Pt2Mo-type Ni2Mo (Immm, orthorhombic) by DFT (r2SCAN) → mean net atomic charge of Mo from Bader analysis 0.62 e, mean net atomic charge of Ni from Bader analysis -0.31 e
Sr2NbN3 (strontium niobium nitride) (C2/c, monoclinic) by GW (G0W0@r²SCAN) → calculated min. direct gap 3.65 eV, Z_VBM 0.75, CBM quasiparticle weight Z 0.80, calculated band gap in the presence of spin-orbit coupling 3.59 eV, calculated lowest direct bandgap including spin-orbit interaction 3.64 eV
Ta3VMo2 (P4/mmm) by DFT (r2SCAN) → main component V_zz of the EFG tensor at V -0.16 ×10²¹ V/m², EFG asymmetry parameter η at the V site 0.00, absolute value of the nuclear quadrupole coupling constant of vanadium 0.205 MHz, highest V NQR frequency 0.044 MHz, main component V_zz of the EFG tensor at Mo -0.33 ×10²¹ V/m², EFG asymmetry parameter η at the Mo site 0.00
Rb2Ho2PaSe6 (C2/m) by r²SCAN+rVV10 → electron DOS effective mass 2.6 mₑ, effective density of states in the conduction band at 300 K 1e+20 cm^-3, gap to the next-higher conduction band in the same spin channel 0.01 eV, energy separation to the opposite-spin conduction band minimum 0.11 eV, density of states effective mass of holes 14 mₑ, effective density of states in the valence band at 300 K 1.3e+21 cm^-3
Cs2EuI4 (cesium europium iodide) (I4/mmm, tetragonal) by r²SCAN+rVV10 → basal-plane hole effective mass 21 mₑ
Ba-Ca-Cd-Bi compound BaCaCdBi2 (Cmc2_1, orthorhombic) by r²SCAN+rVV10 → average volume of barium atoms by Bader partitioning 31.2 Å3, average volume of calcium atoms by Bader partitioning 15.6 Å3, average volume of cadmium atoms by Bader partitioning 26.8 Å3, average volume of bismuth atoms by Bader partitioning 49.2 Å3
BaAg2GeTe4 (I222) by r²SCAN+rVV10 → Ag 4d PDOS at E_F (states/eV/Ag atom) 0.019, Ba 5d PDOS at E_F (states/eV/Ba atom) 0.027, Ge 4s PDOS at E_F (states/eV/Ge atom) 0.045, Ge 4p PDOS at E_F (states/eV/Ge atom) 0.006, Te 5s PDOS at E_F (states/eV/Te atom) 0.001, Te 5p PDOS at E_F (states/eV/Te atom) 0.055
La2YTaO7 (lanthanum yttrium tantalum oxide) (Cmcm, orthorhombic) by DFT (r2SCAN) → main component V_zz of the EFG tensor at La 19.1 ×10²¹ V/m², EFG asymmetry parameter η at the La site 0.72, absolute value of the nuclear quadrupole coupling constant of lanthanum 95.2 MHz, highest La NQR frequency 19.3 MHz, main component V_zz of the EFG tensor at Y -13.5 ×10²¹ V/m², EFG asymmetry parameter η at the Y site 0.79
Mn-Pt-Zn compound MnPt4Zn5 (Pmma, orthorhombic) by DFT (r2SCAN) (remark: elastically unstable) → stiffness coefficient c44 67.6 GPa, stiffness coefficient c55 -28.3 GPa, stiffness coefficient c66 72.3 GPa
ZnSn2O10P2 (Fdd2, orthorhombic) by DFT (r2SCAN) → formation enthalpy -2.04 eV atom⁻¹
Nb3N2 (niobium nitride) (R-3c, rhombohedral) by DFT (r2SCAN) → CIE L* 77, a* 2, CIELAB b* 2, metric chroma C*_ab 3
Au2SiBi (R-3m, rhombohedral) by DFT (r2SCAN) → imaginary part of the dielectric constant due to interband transitions at 0.5 eV 69, imaginary part of the dielectric constant due to interband transitions at 0.75 eV 48, imaginary part of the dielectric constant due to interband transitions at 1 eV 45, imaginary part of the dielectric constant due to interband transitions at 1.25 eV 43, imaginary part of the dielectric constant due to interband transitions at 1.5 eV 39, imaginary part of the dielectric constant due to interband transitions at 2 eV 25
Ca-Zn compound Ca2Zn17 (R-3m, rhombohedral) by DFT (r2SCAN) → mean net atomic charge of Ca from Bader analysis 1.35 e, mean net atomic charge of Zn from Bader analysis -0.16 e
Ca2Sb2O6(O2) (P-1) by DFT (r2SCAN) → stiffness coefficient c45 -18.9 GPa, stiffness coefficient c46 -6.2 GPa, stiffness coefficient c56 -1.3 GPa
Cu7Ag2 (I4/mmm) by DFT (r2SCAN) → ρλ product along the least favorable axis 8.78 ×10⁻¹⁶ Ω m²
OsCs2BrCl5 (I4mm, tetragonal) by r²SCAN+rVV10 → in-plane electron effective mass m*_ab 3.7 mₑ, electron effective mass m_e* along the c direction 9.8 mₑ